First-principles data

SevenNet-0+D3(BJ) (machine-learned potential) gives GeSiN2O (Cc) (Cc order with 71% unlike pairs) an energy relative to the P21 order of -1.634 meV/atom.

DFT (PBEsol) gives Cd3ZnSe4 (Pm) an energy relative to the P21 order of 6.173 meV/atom.

SCAN gives GeSiO4 (P1) (C2 configuration, 25% heteroatomic pairs) (remark: doubtful: it includes the strain energy of another functional's geometry) an energy relative to the P21 order of -20.56 meV/atom.